{"formula": "Li3TbBi2", "sg": "P-3m1", "case": "(10-10) surface, 8.0 Å film", "xc": "DFT (PBEsol)", "density of electronic states g(E) within roughly 0.2 eV on either side of the Fermi level [states/eV per atom]": 1.256, "spin polarisation near the Fermi level [%]": -88.98, "largest local magnetic moment (spin contribution) [Bohr magnetons]": 5.797}
{"formula": "Cs₂TlSb", "sg": "Imm2, orthorhombic", "xc": "hybrid DFT (HSE06)", "remark": "doubtful", "calculated largest energy gap near the Fermi level [eV]": 0.523, "calculated HOMO-LUMO gap [eV]": 0.523}
{"formula": "In₂GaAs₂Sb", "sg": "P3̄m1, trigonal", "case": "(101̄0) surface, 13.6 Å slab", "xc": "hybrid DFT (HSE06)", "density of electronic states g(E) within roughly 0.2 eV on either side of the Fermi level [states/eV per atom]": 0.452}
{"formula": "K₂NiCl₅", "sg": "I4mm, tetragonal", "xc": "r²SCAN+rVV10", "largest local magnetic moment (spin contribution) [Bohr magnetons]": 0.854}
{"formula": "ordered Cs₀.₂K₀.₈H", "sg": "C2/m, monoclinic", "xc": "hybrid DFT (HSE06)", "lattice parameter a [Å]": 13.67, "b [Å]": 4.106, "unit-cell parameter c [Å]": 10.15, "calculated density [g/cm³]": 1.966, "nearest-neighbor distance averaged over all atoms [Å]": 2.805, "conventional unit-cell parameter β [°]": 119.3}
{"formula": "Ga₅BAs₆", "sg": "P1, triclinic", "xc": "BEEF-vdW", "calculated largest energy gap near the Fermi level [eV]": 0.255, "calculated HOMO-LUMO gap [eV]": 0.255}
{"formula": "Sc₄PS₄", "sg": "I4/m, tetragonal", "case": "(110) surface, 17.3 Å slab", "xc": "DFT (PBEsol)", "density of electronic states g(E) within roughly 0.2 eV on either side of the Fermi level [states/eV per atom]": 0.273}
{"formula": "LuPt₂Si₂", "sg": "P4/nmm, tetragonal", "case": "neutral Pt vacancy (5-fold site), relative to the pure elements, supercell of 30 atoms", "xc": "PET-MAD-S 1.6 (machine-learned potential)", "E_form [eV]": 2.95}
{"formula": "Sc4S", "sg": "R-3m", "case": "(10-11) surface, 11.7 Å film", "xc": "PET-MAD-S 1.6 (machine-learned potential)", "surface energy σ [J m-2]": 1.27}
{"formula": "CuCr2O4", "sg": "Fd-3m", "case": "neutral O vacancy, 28-atom cell", "xc": "DFT (PBEsol)", "density of electronic states g(E) within roughly 0.4 eV on either side of the Fermi level [states/eV per atom]": 0.539, "spin polarisation near the Fermi level [%]": 91.40, "net spin magnetic moment per cell [Bohr magnetons]": 22, "largest local magnetic moment (spin contribution) [Bohr magnetons]": 2.447}
{"formula": "ordered Ga₀.₆₂₅Al₀.₃₇₅As₀.₂₅Sb₀.₇₅", "sg": "Pm, monoclinic", "case": "Ge substitutional on As (next to 2 Al and 2 Ga), 1 out of 4", "xc": "r²SCAN+D3(BJ)", "remark": "doubtful: it includes the strain energy of another functional's geometry", "substitutional energy [eV]": 1.24}
{"formula": "chalcopyrite magnesium silicon arsenide", "sg": "I4̄2d, tetragonal", "case": "Cl substitutional on As, Cl doping level: 3.12%", "xc": "TM", "remark": "doubtful: the cell's symmetry or starting geometry may have kept it from a lower structure", "net spin magnetic moment per cell [Bohr magnetons]": 1.997, "largest local magnetic moment (spin contribution) [Bohr magnetons]": 0.227}
{"formula": "CsBeBr₃", "sg": "Cmc2₁, orthorhombic", "xc": "MACE-MPA-0 (machine-learned potential)", "lowest ω_opt(Γ) (< 0 if imaginary) [cm^-1]": 28.76}
{"formula": "K₂TlFeO₄", "sg": "I4̄, tetragonal", "case": "Ti substitutional on Fe, 1 out of 4", "xc": "BLYP", "remark": "not the ground state; doubtful", "calculated largest energy gap near the Fermi level [eV]": 0.218}
{"formula": "CoPtSe₄", "case": "Ga substitutional on Co in a sheet, 1 out of 6", "xc": "DFT (PBEsol)", "work function φ [eV]": 5.51}
{"formula": "Ti₆IrPd", "sg": "Pm3̄, cubic", "case": "neutral Pd antisite on the Ti site, relative to the pure elements, supercell of 32 atoms", "xc": "PET-OMat-S (machine-learned potential)", "E_form [eV]": -0.52}